Crystal; Space group; Case; Method; Remark; Defect formation energy [eV]
GdRu₃B₂; P6/mmm, hexagonal; neutral missing B atom, 36-atom cell, from the pure elements; HSE06; doubtful: it includes the strain energy of another functional's geometry; 2.68